Computed values

According to PW91, cubic perovskite potassium tantalum oxide (+2% (001) biaxial strain) has an energy relative to the unstrained cell of 13.85 meV/atom and a mean in-plane stress, positive in tension of 8.344 GPa.
At the GFN1-xTB (tight binding) level, graphite (C) (P63/mmc) (+2.4% biaxial strain in the (0001) plane, other dimensions held) shows an energy relative to the unstrained cell of 43.03 meV/atom and a mean in-plane stress, positive in tension of 31.67 GPa.
At the DFT-r2SCAN level, trigonal Al1 B1 P2 (P3m1) (uniaxial strain ε = +1.5% along [1-100]) shows an energy relative to the unstrained cell of 2.067 meV/atom and a uniaxial stress, positive in tension of 2.785 GPa.
According to DFT-PBE, rhombohedral As1 B1 Ga1 Sb1 (R3m) (+2.4% (0001) biaxial strain) has an energy relative to the unstrained cell of 12.62 meV/atom and a mean in-plane stress, positive in tension of 3.919 GPa.